Calculated properties

Task: estimate the PBE0-D3(BJ)/SMD//B3LYP-D4 result for the aqueous cleavage of the Ga-O bond of Ga(OH)2(H2O)-OSn(OH)3 (a cluster model of an oxide of In, Ga, Zn or Sn, such as IGZO or ITO) by F⁻ (with 3 extra explicit water molecules and 1 M etchant, route where the new group first attaches to the metal) (remark: this method missed its lab check; the metal has fewer neighbors than in many solids, so may react far more easily than its film; the metal may hold too few waters; ωB97M-V's barriers on metals are below measured ones; forms with a further bridge, which can be much lower, were left out).
Answer: largest free energy barrier at 25 °C measured from the reactants or any preceding minimum 21.1 kJ mol⁻¹ and per-bond log10 TST rate (rate in s⁻¹) for 1 M etchant at T = 25 °C 9.1

Q: What does DFT (r2SCAN) give for an O atom (bonded to 3 Ga; 3.65 Å from the defect) at interstitial H (charge +1; as a hydroxyl; nearest metals Zn at 2.4 Å, In at 2.6 Å, In at 2.9 Å, In at 3.1 Å and Ga at 3.2 Å) in reduced-density amorphous InGaZnO4 (ρ = 5.24 g cm⁻³) (remark: not checked against measurements; a learned potential made the glass; without the cell's charged background, about 0.2 eV higher per unit of positive charge; with the core hole its sign may differ)?
A: The initial-state oxygen 1s core-electron binding energy minus its mean value in the film without defects is 0.71 eV and the O 1s binding energy shift in the initial-state approximation, relative to the same atom without the defect is 0.07 eV.

Task: estimate the ωB97X-D3(BJ) result for the transition state of the gas-phase oxygen transfer OsO4 + CO → OsO3 + CO2 (reaction path with spin multiplicity 1) (remark: spin-contaminated).
Answer: abs(ν_imag) 945 cm^-1, Os···C separation in the additional bonding contact between the reactants 3.02 Å, Mayer bond order (MBO) of the additional Os–C bond linking the reactants 0.16, Hirshfeld partial charge summed over the first reactant's atoms -0.06 e and magnitude of the net spin population on the first reactant's atoms 0.45

Task: estimate the r2SCAN on r2SCAN+rVV10 geometries result for a slab model of the monoclinic ZrO2 (-101) surface (P21/c, free-standing, 8 cation layers) (5 H2O adsorbed on each surface per 35 Å² cell) (remark: not checked against measurements; some molecules are loosely bound and turn easily; sensitive to the arrangement of H).
Answer: abs(E_vac(top face) − E_vac(bottom face)) 0.00 eV

Task: estimate the DFT (r2SCAN) result for a Zn atom (bonded to 4 O; 2.56 Å from the defect) at interstitial H (charge +1; as a hydroxyl; nearest metals Zn at 2.4 Å, Zn at 2.5 Å, Zn at 2.6 Å, Zn at 2.6 Å and Zn at 2.7 Å) in amorphous In-Zn-O with In:Zn = 1:5 (remark: such values missed their lab check; a learned potential made the glass; includes a lasting rearrangement of the glass).
Answer: ⁶⁷Zn quadrupole coupling constant (C_Q) 28.9 MHz and electric field gradient asymmetry parameter 0.11

Q: What does r2SCAN+rVV10 give for a free-standing (100) film of 6 cation layers cut from antipolar orthorhombic (Pbca) HfO2 (indexed on a 10.0 × 5.2 × 5.0 Å cell, with 1 × (O replaced by 2 Cl) on each face per 26 Å² cell) (remark: not checked against measurements; the k-mesh can miss a band edge)?
A: The average ionization potential of the two surfaces is 7.67 eV, the electron affinity χ (two-surface average) is 4.17 eV and the computed band gap (counting any surface states) is 3.51 eV.

Task: estimate the r2SCAN+rVV10 result for antipolar orthorhombic (Pbca) ZrO2 with Ca on 3.12% of the cation sites and compensating vacancies on 1.56% of the O sites (clamped to the polar phase's (001) plane at +1% biaxial strain, in its own lowest orientation, one quasi-random Zr31CaO63 cell).
Answer: Bader charge of Ca (average) 1.58 e, Bader charge of Zr (average) 2.69 e and Bader charge of O (average) -1.35 e

Q: What does hybrid DFT (HSE06) give for As_Ge-H_i in rutile germania [P4_2/mnm] (most stable configuration of each charge state) (remark: the pair may not be bound; not checked against measurements)?
A: The lowest principal elastic dipole moment at charge +2 and EF = Ev (positive sign: defect expands the lattice) is 2.0 eV, the P2 (principal elastic dipole components ordered P1 ≤ P2 ≤ P3, positive = expansive), q = +2, EF = E_VBM is 2.2 eV and the most positive principal value of the elastic dipole tensor for charge state +2, Fermi level pinned at the VBM (positive for an expansive defect) is 9.0 eV.

Q: What does r2SCAN+rVV10 on r2SCAN geometries give for normal-density amorphous SiO2 prepared by bond switching with a single Ca interstitial (in charge state +1, EF = (E_VBM + E_CBM)/2, averaged over the most favourable site per cell) (remark: not checked against measurements; the glass is a bond-switching model)?
A: The E_sol vs. bulk Ca is -1.12 eV and the dissolution energy with respect to a free Ca atom is -3.36 eV.

Task: estimate the hybrid DFT (HSE06) result for oxygen adatom on a single layer of GaSe in vacuum, with no substrate (remark: the same atoms are lower as another defect; not checked against measurements).
Answer: defect formation energy in the neutral charge state, with the chemical potential set by O2 gas -0.02 eV

Task: estimate the a mean-field microkinetic model on r2SCAN+rVV10//rev-vdW-DF2 (worse than guessing on published processes) result for thermal ALD of Rh on Rh(211) from Rh(acac)3, then H2O (doses: 10 Pa for 2 s then 100 Pa for 10 s, with 5 s purges, acac: acetylacetonate) (remark: this model missed its lab check; every site acts as a step edge in the model; the model has no sink for the precursor's carbon, so any that stays limits growth; no sign that the precursor is stable; saturation is unsure, as dense layers rebuild the surface; the slab's lower magnetic state isn't used).
Answer: top of the ALD temperature window over a 50 to 400 °C sweep 400 °C

Task: estimate the rev-vdW-DF2 result for Ru(cyclo[CH2CHCHCHCHCH]) adsorbed on Ru(10-15).
Answer: shortest bond from adsorbate Ru to surface Ru 2.48 Å, shortest C–Ru bond length between adsorbate and surface 2.20 Å, maximum C-C bond length within the adsorbate 1.52 Å and r(Ru–C) within the adsorbate 2.09 Å

Task: estimate the rev-vdW-DF2 result for CH2OH/Mo(321) (remark: this method missed its lab check).
Answer: formation energy referenced to gas-phase CH4, H2O and H2 0.30 eV

Task: estimate the RPBE//r2SCAN+rVV10 result for the reaction N-H* + InMe3 → N-InMe2* + CH4 (first ligand exchange) on NH2/H-terminated Si(100)-(2×1), one of each per dimer, with all NH2 groups on the same side of the dimer row (cell cross-section 1.18 nm² parallel to the surface) (remark: r2SCAN+rVV10 missed its lab check on barriers).
Answer: ΔE‡ (from the adsorbed state) 0.92 eV, transition state energy with respect to the isolated reactants 0.93 eV and reverse barrier from the adsorbed products 1.69 eV

Task: estimate the rev-vdW-DF2 result for the reaction CF3CO* → CCF3* + O* on Ir(111) (remark: this method missed its lab check).
Answer: barrier height from the adsorbed reactant to the transition state 1.40 eV

Task: estimate the r2SCAN+rVV10//rev-vdW-DF2 result for atomic H adsorbed on Ni/Si-terminated NiSi(111) precovered with 0.6 iPr-dad per nm² (1.54 nm² cell, iPr-dad: 1,4-diisopropyl-1,4-diazabutadiene) (remark: the same calculation in rev-vdW-DF2 missed its lab check on clean surfaces).
Answer: formation energy referenced to gas-phase H2 -0.76 eV

Q: What does r2SCAN+rVV10 give for the reaction Mo(C6H6)2 → C12H11Mo* + H* (by C-H scission) at a full inhibitor layer of acetic acid (bound by AcOH → C2H3O2* + ½ H2; 7.4 per nm²) on bare tungsten(110) (cell footprint 1.48 nm²) (remark: not checked against measurements; from a constrained structure, not a true saddle; the inhibitors move aside, over an unknown barrier)?
A: The barrier height measured from the adsorbed state is 6.87 eV.

Q: What does ωB97M-V//r2SCAN+rVV10 give for the reaction O-H* + O-AlEt2* → (O)2AlEt* + C2H6 (later ligand exchange; following O-H* + AlEt3 → O-AlEt2* + C2H6; the grafted Al is bonded to one O and one OH of the surface) on amorphous SiO2 surface with an OH density of 4.1 nm⁻² (cell cross-section 1.45 nm² parallel to the surface) (remark: r2SCAN+rVV10 missed its lab check on barriers; a higher saddle may lie on the way; one patch of a glass that a learned potential made)?
A: The barrier height is 0.60 eV and the reverse barrier from the adsorbed products is 1.78 eV.

Task: estimate the r2SCAN with semicore states result for an O atom (bonded to 3 Ga at 1.85 to 1.94 Å) (the higher in coupling of 2 such) in glassy Ga2O3 (melt-quench model no. 1, without defects) (remark: such values missed their lab check; a learned potential made the glass).
Answer: ¹⁷O C_Q 4.63 MHz

Q: What does r2SCAN+rVV10 give for the reaction HF(g) → HF(surface, split or whole) on originally bare (10-10) face of wurtzite-type ZnO after uptake of 3.0 HF molecules per square nanometer (simulation cell with a 1.34 nm² cross-section parallel to the surface) (remark: not checked against measurements)?
A: The coverage-averaged reaction energy, 0 → this coverage is -1.73 eV and the mean ΔE_rxn from 1.5 nm⁻² up to this coverage is -1.70 eV.

Task: estimate the hybrid DFT (HSE06) result for Hf on S's site in free-standing monolayer 2H-WS2 (remark: such sites, shapes and spins missed their lab check).
Answer: total spin magnetisation (q = -1) 1 Bohr magnetons, distance from Hf to the nearest W atom, charge state q = -1 2.72 Å and Bader charge of the Hf atom in charge state -1 1.27 e

Task: estimate the harmonic transition-state theory on RPBE//rev-vdW-DF2 result for the reaction ScHCp2* + H* → ScCp2* + H2* on Al/Sc-terminated Al3Sc(111) (remark: only an estimate, as no saddle converged).
Answer: log10 of the site-normalized forward rate constant in s⁻¹ at unit coverages, 200 °C 2.1, log10 of the site-normalized forward rate constant in s⁻¹ at unit coverages, 300 °C 4.0, log10 of the site-normalized forward rate constant in s⁻¹ at unit coverages, 400 °C 5.3 and log10 of the reverse reaction rate per site in s⁻¹ at unit coverages and 300 °C 7.0

Task: estimate the PBE0-D3(BJ)//ωB97X-D3(BJ) result for the gas-phase dissociative ionization e⁻ + Mo(NtBu)2 → Mo(NtBu)⁺ + NtBu + 2 e⁻ (remark: not checked against measurements; a ground state's spin is unsure).
Answer: 0 K thermochemical threshold energy 10.45 eV

Task: estimate the LAK on r2SCAN geometries result for an O atom (bonded to 1 Ga and 2 Zn; 2.81 Å from the defect) at an O vacancy (charge +2; the missing O was bonded to 2 Ga and 2 Zn; nearest metals Zn at 1.6 Å, Zn at 2.1 Å, Ga at 2.4 Å, Ga at 2.9 Å and Zn at 3.1 Å) in amorphous Ga-Zn-O with Ga:Zn = 1:2 (remark: such values missed their lab check; a learned potential made the glass; includes a lasting rearrangement of the glass).
Answer: ¹⁷O C_Q 3.36 MHz

Q: What does rev-vdW-DF2 with HSE06 band edges give for Cr on Sc's site in cubic Sc2O3 [Ia-3] (on the 8a site with 6 O neighbours at a mean 2.12 Å, with the pure elements as reservoirs) (remark: not checked against measurements)?
A: The formation energy for EF in the middle of the band gap is 4.27 eV and the ground-state defect charge for EF − EV = Eg/2 is 0.00 e.

Q: What does ωB97M-V//PBE0-D3(BJ) give for the gas-phase reaction InHCl2 → InHCl + Cl (remark: not checked against measurements)?
A: The bond dissociation energy at 298 K (as an enthalpy) is 387.7 kJ mol⁻¹, the free energy change ΔG for the reaction at 298 K, 1 bar is 348 kJ mol⁻¹, the free energy change ΔG for the reaction at 500 K, 1 bar is 320 kJ mol⁻¹ and the free energy change ΔG for the reaction at 700 K, 1 bar is 293 kJ mol⁻¹.

Task: estimate the ωB97M(2)//PBE0-D3(BJ) result for the gas-phase reaction Si(NMe2)4 + H2O → Si(NMe2)3(OH) + HNMe2 (remark: not checked against measurements; the barrier from the reactants' complex may be much higher).
Answer: one-step activation enthalpy at 298 K relative to the separated reactants 101.0 kJ mol⁻¹

Task: estimate the BEEF-vdW on rescaled rev-vdW-DF2 geometries result for atomic Cl on the Al-terminated θ-CuAl2(001) surface (1.4 Cl atoms per nm², energetically preferred site) (remark: the same calculation in rev-vdW-DF2 missed its lab check on pure metals).
Answer: adsorption energy (Cl taken from gaseous HCl minus ½ H2, negative if exothermic) -1.56 eV

Task: estimate the rev-vdW-DF2 result for *Nb(CH3)3Cl2 → *Nb(CH3)2Cl2 + *CH3 on the Si-terminated (10-12) facet of NbSi2.
Answer: d(Nb–C) at the transition state for the bond being cleaved 3.10 Å, magnitude of the TS imaginary frequency with the slab atoms held fixed 154 cm^-1, net Bader charge of the adsorbate at the transition state -1.21 e and ΔZPE‡ (forward) -0.03 eV

Q: What does DFT (r2SCAN) give for SiC (silicon carbide) [P6_3mc] (4H polytype, pure shear stress on the (11-22) plane in the [-1-123] direction)?
A: The E_strain at shear strain γ = 1.4% is 1.2 meV per atom, the E_strain at shear strain γ = 3.5% is 7.4 meV per atom, the E_strain at shear strain γ = 7% is 28.8 meV per atom, the E_strain at shear strain γ = 10.5% is 63.1 meV per atom, the E_strain at shear strain γ = 14% is 109.0 meV per atom and the E_strain at shear strain γ = 17.5% is 165.1 meV per atom.

Q: What does HSE06 on r2SCAN geometries give for an O atom (bonded to 4 In; 2.79 Å from the defect) at an O vacancy holding two H (charge 0; as two H on metals; the missing O was bonded to 4 In; nearest metals In at 2.1 Å, In at 2.4 Å, In at 2.7 Å, In at 2.8 Å and In at 3.5 Å) in glassy In2O3 (remark: such values missed their lab check; a learned potential made the glass; includes a lasting rearrangement of the glass; the sign means little, as η is near 1)?
A: The ¹⁷O C_Q is 2.95 MHz.

Task: estimate the PBEsol on rescaled r2SCAN geometries result for a free-standing 1.26 nm diameter [110] nanowire of WSi2 [I4/mmm] (42 atoms per repeat, as W14Si28) (remark: this method missed its lab check on elements' work functions).
Answer: work function 4.45 eV